DFT results

DFT (PBE) run on BiIn, (110) slab, about 10 Å thick, with P for the outermost Bi finished: EA = 4.67 eV
r2SCAN+D3(BJ) run on monoclinic GaIn3SSe3 (Cm), nanosheet, 2 layers (remark: doubtful) finished: EA = 4.39 eV
DFT (r2SCAN) run on orthorhombic Li2O3Si (Cmc21), (110)-oriented surface, 4.7 Å film finished: EA = 1.39 eV
vdW-DF-cx run on trigonal SSeW (P-3m1), nanosheet, 1 layer (remark: doubtful) finished: EA = 4.09 eV
DFT (PBE) run on ZrO2 (P42/nmc), (100) surface, 10.9 Å film finished: EA = 2.38 eV [observed: ZrO2 (phase not stated): electron affinity 2.4 eV]
PBE+D3(BJ) run on W2S3Se (Cm), sheet, 1 layer (remark: doubtful) finished: EA = 3.48 eV
DFT (LDA) run on trigonal AuGaTe2 (P3m1), (11-20)-oriented surface, 4.4 Å film finished: EA = 4.14 eV
PBE+D3 run on tetragonal ordered Ga0.5Al0.5Sb (P-4m2), (100)-oriented surface, 15.2 Å film finished: EA = 4.13 eV
DFT (PBE) run on CdS, (11-20) slab, about 8 Å thick, with Se for the outermost S finished: EA = 3.94 eV
DFT (PBEsol) run on tetragonal CdGeTe4Tl2 (I-42m), (100)-oriented surface, 4.2 Å film finished: EA = 4.59 eV
DFT (r2SCAN) run on HfTiO4 (C2/m), (100) surface, 10.0 Å film finished: EA = 3.90 eV
DFT (PBE) run on monoclinic HfO2 (P21/c), (010)-oriented surface, 5.2 Å film finished: EA = 1.80 eV [observed: HfO2 (phase not stated): electron affinity 2.5 eV]
DFT (PBEsol) run on rhombohedral LiScTe2 (R3m), (11-20)-oriented surface, 6.9 Å film finished: EA = 4.17 eV
PBE+D3 run on InP, (110) slab, about 8 Å thick, with N for the outermost P finished: EA = 4.59 eV
HSEsol run on chalcopyrite-type Sb2SnZn, (110)-oriented surface, 6.7 Å film finished: EA = 4.81 eV
HSEsol run on BrClN2Zr2, Bi replacing Zr (site 1 of 2) in a sheet, 1 in 8 (remark: doubtful) finished: EA = 6.74 eV